Crystal & Space group & System & Functional & Remark & Surface formation energy [J/m^2] \\
\hline
monoclinic NiRh4Zn & #12 & (010) surface, 7.9 Å film & PET-OMat-S (machine-learned potential) & - & 2.33 \\
cubic IrMgTaZn & #216 & (110) surface, 8.9 Å film & DFT-LDA & doubtful: it includes the strain energy of another functional's geometry & 2.00 \\
cubic Al2MnV & #216 & (110) surface, 16.6 Å film & DFT-LDA & doubtful: it includes the strain energy of another functional's geometry & 2.84 \\
Ru2CoNi2Al5 & P4mm & (110) surface, 4.2 Å film & r2SCAN+rVV10 & doubtful: it includes the strain energy of another functional's geometry & 2.52 \\
Mg2CdTe3 & Cc & (010) surface, 6.8 Å film & r2SCAN+D3(BJ)-ATM & - & 0.43 \\
trigonal AuBiNiSn & #156 & (11-20) surface, 4.2 Å film & r²SCAN & - & 0.62 \\
monoclinic Nb2Ti5 & #15 & (001) surface, 5.4 Å film & GGA-PBEsol & doubtful: the cells may differ in a second way, such as a distortion that only some of them made, so their differences needn't come from the stated change & 2.21 \\
monoclinic C2Nb2Ti & #15 & (110) surface, 8.9 Å film & PET-MAD-S 1.6 (machine-learned potential) & - & 3.31 \\
tetragonal Pd2TiZr & #123 & (110) surface, 13.0 Å film & GGA-PBEsol & - & 1.73 \\
monoclinic AgS2Y & #10 & (100) surface, 6.5 Å film & r2SCAN+SOC & doubtful: it includes the strain energy of another functional's geometry & 0.41 \\
tetragonal C4NbTaTi2 & #99 & (110) surface, 11.0 Å film & GGA-PBEsol & - & 1.79 \\
orthorhombic S2Sc2Se & #71 & (100) surface, 14.9 Å film & r²SCAN & - & 1.04 \\
Ti2TaNb3 & P-1 & (010) surface, 16.0 Å film & HSE & doubtful: it includes the strain energy of another functional's geometry & 2.37 \\
tetragonal Hf5NiRu4 & #123 & (110) surface, 9.0 Å film & r2SCAN+rVV10 & doubtful: it includes the strain energy of another functional's geometry & 2.57 \\
tetragonal AlBi2Ga & #122 & (110) surface, 6.7 Å film & PET-OMat-S (machine-learned potential) & - & 0.34 \\
rhombohedral HfLa2MgO6 & #148 & (11-20) surface, 11.4 Å film & HISS & doubtful: it includes the strain energy of another functional's geometry & 1.20 \\